compound; space group; case; functional; remark; net p spin on the atom (in its PAW sphere) [electrons]
alpha-Al2O3; R-3c; N on O's site next to interstitial H, charge +1, spin 1/2, about C1 symmetry, nucleus: O with 4 Al at 1.87 to 1.99 Å, 2.55 Å from the atom with the most spin; DFT-HSE06; -; 0.073
monoclinic HfO2; P21/c; vacancy of O next to interstitial H, charge -2, spin 1/2, on the O site with 4 Hf at a mean 2.20 Å, about C1 symmetry, nucleus: O with 4 Hf at 2.06 to 2.31 Å and 1 H at 2.21 Å, 4.02 Å from the atom with the most spin; DFT-HSE06; -; 0.008
alpha-quartz silicon dioxide; -; substitutional nitrogen impurity at the oxygen site paired with interstitial hydrogen, charge -1, spin 1/2, about C1 symmetry, nucleus: O with 2 Si at 1.60 to 1.69 Å, 2.87 Å from the atom with the most spin; DFT-HSE06; this charge is never the stable one; 0.056
monoclinic zirconium dioxide; -; substitutional iron impurity at the zirconium site, charge +2, spin 3, about C1 symmetry, nucleus: O with 3 Zr at 2.15 to 2.24 Å, 2.94 Å from the atom with the most spin; DFT-HSE06; -; 0.648
β-silicon nitride; P6₃/m; substitutional germanium impurity at the nitrogen site, charge -2, spin 1/2, on the N site with 3 Si at a mean 1.74 Å, about Cs symmetry, nucleus: N with 3 Si at 1.71 to 1.74 Å, 4.5 Å from the atom with the most spin, mean of 2 alike; DFT-HSE06; this charge is never the stable one; 0.003
anatase titania; I4₁/amd; substitutional copper impurity at the titanium site, charge +1, spin 2, about Cs symmetry, nucleus: O with 3 Ti at 1.90 to 2.04 Å, 3.87 Å from the atom with the most spin, mean of 2 alike; DFT-HSE06; a lower, rearranged state exists; 0.046
monoclinic IGZO; P2/m; substitutional nitrogen impurity at the oxygen site paired with a vacant zinc site, Ga and Zn ordered in rows, charge -2, spin 1/2, on the O site with 2 Ga and 2 Zn at a mean 2.03 Å, about Cs symmetry, nucleus: O with 2 Ga at 1.81 to 1.97 Å and 1 Zn at 1.91 Å, 2.84 Å from the atom with the most spin, mean of 2 alike; DFT-HSE06; -; 0.015
aluminum nitride; -; native nitrogen interstitial, charge +1, spin 1, about Cs symmetry, nucleus: N with 4 Al at 1.84 to 1.91 Å, 2.78 Å from the atom with the most spin, mean of 6 alike; DFT-HSE06; -; 0.020